Computed values

monoclinic K2Cu(SeO3)2 (space group No. 12) was studied in r2SCAN+U, where its distance between the nearest selenium and oxygen atoms equals 1.67 Å, its distance between the nearest copper and oxygen atoms equals 1.99 Å and its distance between the nearest potassium and oxygen atoms equals 2.71 Å.
Within r2SCAN, tetragonal Ni5Cu4 (space group No. 139) is found to have a Ni–Ni nearest-neighbor distance of 2.45 Å and a distance between the nearest nickel and copper atoms of 2.47 Å.
Within r2SCAN, monoclinic La2MgIn2 (space group No. 12) is found to have a distance between the nearest magnesium and indium atoms of 2.87 Å and a distance between the nearest lanthanum and indium atoms of 3.37 Å.
antiperovskite Nd3AlC was studied in r2SCAN, where its distance between the nearest neodymium and carbon atoms equals 2.55 Å and its distance between the nearest neodymium and aluminum atoms equals 3.61 Å.
monoclinic C4H8AgNO4S2 (space group No. 14) was studied in r2SCAN+rVV10, where its distance between the nearest oxygen and hydrogen atoms equals 0.98 Å, its distance between the nearest carbon and hydrogen atoms equals 1.09 Å, its distance between the nearest oxygen and nitrogen atoms equals 1.24 Å, its distance between the nearest carbon and sulfur atoms equals 1.82 Å and its distance between the nearest silver and sulfur atoms equals 2.51 Å.
Within r2SCAN, orthorhombic SrRhSn2 (space group No. 63) is found to have a distance between the nearest rhodium and tin atoms of 2.57 Å and a distance between the nearest strontium and tin atoms of 3.51 Å.
orthorhombic RbSrCrF6 (space group No. 74) was studied in r2SCAN+U, where its distance between the nearest chromium and fluorine atoms equals 1.89 Å, its distance between the nearest strontium and fluorine atoms equals 2.36 Å and its distance between the nearest rubidium and fluorine atoms equals 2.84 Å.
Within r2SCAN+U, V4OF11 (space group P1) is found to have a distance between the nearest vanadium and oxygen atoms of 1.64 Å and a distance between the nearest vanadium and fluorine atoms of 1.90 Å.
BaCaHg2F8 (space group I-4m2) was studied in r2SCAN, where its distance between the nearest calcium and fluorine atoms equals 2.39 Å, its distance between the nearest mercury and fluorine atoms equals 2.43 Å and its distance between the nearest barium and fluorine atoms equals 2.60 Å.
rhombohedral La3SeS3 (space group No. 148) was studied in r2SCAN+rVV10, where its distance between the nearest lanthanum and sulfur atoms equals 2.88 Å and its distance between the nearest lanthanum and selenium atoms equals 3.07 Å.
Within r2SCAN, monoclinic In5Bi (space group No. 12) is found to have a distance between the nearest indium and bismuth atoms of 3.08 Å and an In–In nearest-neighbor distance of 3.08 Å.
tetragonal BaRuAs (space group No. 129) was studied in r2SCAN+rVV10, where its distance between the nearest ruthenium and arsenic atoms equals 2.43 Å and its distance between the nearest barium and arsenic atoms equals 3.35 Å.
Fe3Rh12Zn (space group P4/mmm) was studied in r2SCAN, where its distance between the nearest iron and rhodium atoms equals 2.64 Å, its Rh–Rh nearest-neighbor distance equals 2.66 Å and its distance between the nearest rhodium and zinc atoms equals 2.67 Å.
monoclinic Ba3Sn2S7 (space group No. 14) was studied in r2SCAN+rVV10, where its distance between the nearest tin and sulfur atoms equals 2.34 Å and its distance between the nearest barium and sulfur atoms equals 3.07 Å.
Within r2SCAN, trigonal Cs3Ag2CdF9 (space group No. 164) is found to have a distance between the nearest silver and fluorine atoms of 2.21 Å, a distance between the nearest cadmium and fluorine atoms of 2.22 Å and a distance between the nearest cesium and fluorine atoms of 3.13 Å.
TiNb4Te8 (space group P63/mmc) was studied in r2SCAN+rVV10, where its distance between the nearest titanium and tellurium atoms equals 2.76 Å and its distance between the nearest niobium and tellurium atoms equals 2.77 Å.